[r2SCAN+rVV10] orthorhombic Ba2 Bi3 In1 (Pnma): band centre from the Fermi level (filled shells, Bi 6s) = -10.68 eV, electrons per atom (filled shells, Bi 6p) = 3.9, band centre from the Fermi level (filled shells, Bi 6p) = -2.12 eV